crystal; space group; case; method; remark; result; expt.
Ca₂IrH₅; I4mm, #107; -; r²SCAN; -; "density 4.90 g/cm³; energy above competing phases -59 meV/atom; cohesive energy 3.59 eV/atom"; Ca2IrH5 (fluorite-type metal lattice, Fm-3m): density 4.8 g/cm³
CoNiGa₃; P3m1, #156; -; r²SCAN; -; magnetic moment 0.00 μB per atom; -
SrCd2Br6; P-31m; -; rev-vdW-DF2; -; volume 31.8 Å³ per atom; -
20 µm, 3×10¹⁵ cm⁻³ doped 2H-SiC drift layer; -; -; PBEsol; -; energy above the binaries 0.6 meV per atom; -
ZnTe, doped with 10^17.75 cm⁻³ P, grown at 1000 °C with anion share 0.5; -; -; VASP (PBEsol with hybrid band edges); in holes, at the solubility limit; log10 of the doping limit per cm³ 19.15; -
Cs₂ZrB₆O₁₂; R-3, #148; -; r²SCAN+rVV10; -; magnetic moment 0.00 μB per atom; -
Al2O3: α-Al2O3 with 1 C and 1 H added, and 1 Al and 2 O removed, in charge state +2, structure be61da; -; -; our DFT code (PBEsol); -; energy from the start -1.40 eV; -
ZrCuAu₂; Fm-3m, #225; -; r²SCAN; -; magnetic moment 0.00 μB per atom; -
ThSb; Fm-3m; (100) surface; PBE; -; work function 3.46 eV; -
TlCu2Se2; I4/mmm; -; PBE; -; "density 7.43 g/cm³; energy above competing phases -36 meV/atom; cohesive energy 3.11 eV/atom; states at Fermi level 0.46 per eV per atom"; -
Hf₂Tl₂S; P-3m1, #164; -; r²SCAN; -; "density 12.18 g/cm³; cohesive energy 4.39 eV/atom; states at Fermi level 0.481 per eV per atom"; -
TlGaSi₃As₄; C2/m, #12; -; r²SCAN+rVV10; -; magnetic moment 0.00 μB per atom; -
La₂ThBi₃(110) surface; I4/mmm, #139; -; r²SCAN+rVV10; -; surface energy 0.69 J/m²; -
Si: silicon with 1 B added and 2 Si removed, structure c6f3a9; -; -; our DFT code (PBEsol); -; energy from the start -2.93 eV; -
Si with an initial P concentration of 5×10²⁰ cm⁻³ to a depth of 29 nm and a bulk Ga concentration of 3×10¹⁷ cm⁻³ after 0.0043 s of diffusion at 1250 °C; -; -; VASP (r²SCAN) with the Fermi model; -; "drive-in 16.9 nm; sheet resistance 143 Ω/sq; slope at the junction 1.38 nm/decade; active dopant at the surface 32.3 10¹⁹ cm⁻³"; -
MgRh₆As₄; P-6m2, #187; -; r²SCAN; -; formation energy -0.57 eV per atom; -
Ga₂AsSb strained by −1% and capped with GaIn₃PAs₃, anion layer first; -; -; VASP (LAK); positive if it keeps its carrier in the second material; "valence band offset 0.472 eV; conduction band offset -0.0356 eV"; -
RbSiHS; P2₁/m, #11; -; r²SCAN+rVV10; -; volume 22.9 Å³ per atom; -
KLaSiS4; P21; -; r²SCAN+rVV10; -; formation energy -1.71 eV per atom; -
Y₂Hf₄W₉Re₃(0001) surface; P-3m1, #164; another cut of the same face; PBE; -; surface energy 2.24 J/m²; -
Ag₂PdCl₄; Cmce, #64; -; r²SCAN+rVV10; -; magnetic moment 0.00 μB per atom; -
InGeAsO₆; P312, #149; -; r²SCAN+rVV10; -; magnetic moment 0.00 μB per atom; -
ZrSnSe4; P2/m; -; optB86b-vdW; -; magnetic moment 0.00 μB per atom; -
Tb2Ni3Ir; R-3m; -; r²SCAN; -; volume 15.7 Å³ per atom; -
Ca₃LaBi₃; R3c, #161; -; r²SCAN+rVV10; -; "density 6.46 g/cm³; energy above competing phases -19 meV/atom; cohesive energy 3.79 eV/atom"; -
La₃Au₂Si₂(001) surface; Immm, #71; -; r²SCAN; -; work function 2.35 eV; -
rock-salt CaSe; Fm-3m; -; HSE06; -; theoretical least direct gap 4.01 eV; smallest direct gap 4.9 eV (NaCl structure, 2 K, at X)
ZnAs₂; C222₁, #20; -; r²SCAN+rVV10; -; magnetic moment 0.00 μB per atom; -
TiPS(011) surface; Immm, #71; -; PBE; -; work function 5.36 eV; -
Pd₈In₂Po; P4/mmm, #123; -; r²SCAN; -; formation energy -0.41 eV per atom; -
NaWO3; Pm-3m; -; r²SCAN; -; formation energy -2.29 eV per atom; -
LaYNi4; F-43m; -; r²SCAN+rVV10; -; volume 15.4 Å³ per atom; -